First-principles data

[DFT-PBE] RbTe₂O₆ in Fd3̄m: cell volume per atom = 16.2 A^3/atom
[EAM (force field)] Au₇Ag in Pmmm: cell volume per atom = 16.9 A^3/atom
[DFT-PBEsol] InGa3P3As in P3m1: cell volume per atom = 22.0 A^3/atom
[DFT-PBE] BiNiO₃ in R3c: cell volume per atom = 11.7 A^3/atom